Computed values

Calculations on the (110) surface of tetragonal Cu$_4$Rh$_3$ (I4/mmm, #139) (3.8 Å slab) with LDA yield a work function of 5.22 eV. With r2SCAN, we obtain for the (100) surface of tetragonal AgPdCaSi$_2$ (I-4m2, #119) (8.4 Å slab) a mean distance to the nearest neighbour of 2.528 Å, a distance between the film's outermost nuclei of 6.647 Å and a shortest distance between two atoms of 2.313 Å. With r2SCAN, we obtain for trigonal BiInAuAgSn (P3m1, #156) a formation energy of 0.09 eV/atom. Calculations on Mn2Fe (C2/m) with PBEsol yield a shortest distance between two atoms of 2.360 Å. Calculations on Sn2Pt2S7Te (Cm) with PBEsol yield a theoretical widest gap near the Fermi level of 0.404 eV and a theoretical gap between filled and empty levels of 0.404 eV. With HSE12s+SOC, we obtain for the (110) surface of tetragonal MoWTa$_4$ (P4/mmm, #123) (9.1 Å slab) (remark: doubtful: it includes the strain energy of another functional's geometry) a surface energy of 2.89 J/m2. With r2SCAN+rVV10, we obtain for the (100) surface of tetragonal PtCo$_2$Rh (I-4m2, #119) (3.7 Å slab) a surface energy of 2.49 J/m2. Calculations on a neutral Y interstitial in rhombohedral Y$_8$CSe$_3$S$_4$ (R-3m, #166) (32-atom supercell, referenced to the pure elements) with MS-B86bl (remark: doubtful: it includes the strain energy of another functional's geometry) yield a formation energy of 5.11 eV. Calculations on monoclinic SnGe$_3$S$_2$TeSe (Cm, #8) with PBEsol yield a formation energy of -0.26 eV/atom. Calculations on the (100) surface of monoclinic Mo$_2$V$_5$ (C2/m, #12) (4.5 Å slab) with vdW-DF2 yield a work function of 4.00 eV. With r2SCAN+D3(BJ), we obtain for a free-standing 2D crystal of monoclinic TiZrHf$_3$Se$_{10}$ (Cm, #8) (1-layer-thick film) an electron affinity of 5.33 eV. With PBEsol, we obtain for the (100) surface of tetragonal Sc$_2$GeTe$_4$ (I-4m2, #119) (8.7 Å slab) an ionization energy of 4.68 eV.